Formula, Symmetry, Case, Method, Remark, top zone-centre optical mode [cm-1], measured
Heusler MnPd2Ge, Fm-3m, -, HSE, without LO-TO splitting, 205, -
GeCu2O4, No. 70, (110)-plane biaxial strain: -1%, HSE, without LO-TO splitting, 817, -
Mn2FePb, P4/mmm, -, r²SCAN, doubtful; without LO-TO splitting, 212, -
NiCu3Ag2, No. 164, "ε = +2% along [0001], all other strain components zero", r²SCAN, without LO-TO splitting, 254, -
Cd5HgTe6, No. 157, -, r²SCAN, without LO-TO splitting, 150, -
In2ScAl2N5, No. 160, at the lattice parameters of In2GaAl2N5, r²SCAN, without LO-TO splitting, 861, -
Y4Ga2Al, No. 166, -, SevenNet-0 (machine-learned potential), without LO-TO splitting, 207, -
MgY2In, No. 225, -, PET-OMAD-S (machine-learned potential), without LO-TO splitting, 215, -
Ga2O3, No. 62, at the lattice parameters of Sc2O3, GGA-PBEsol, without LO-TO splitting, 786, "unstrained Ga2O3 (β, C2/m): highest zone-centre phonon 766.7 cm⁻¹ (298 K, Ag(10), highest Raman-active mode)"
Cs2HgClBr3, Immm, -1% biaxial strain in the (100) plane, r²SCAN, without LO-TO splitting, 171, -
ZrSn2S4Se2, No. 8, (010)-plane biaxial strain: +1.5%, HSE06+D3(BJ), without LO-TO splitting, 337, -
W2GeSi3, No. 8, -, GGA-PBEsol, without LO-TO splitting, 426, -
CaCdSi, No. 129, -, GGA-PBEsol, without LO-TO splitting, 264, -
IrSnS, No. 14, -, GGA-PBEsol, without LO-TO splitting, 428, -
KAgF6, No. 166, at a pressure of 1.5 GPa, DFT-LDA, without LO-TO splitting, 646, -
AlB2-type ZrB2, -, +1.5% shear deformation between [0001] and [1-100], HISS, without LO-TO splitting, 827, -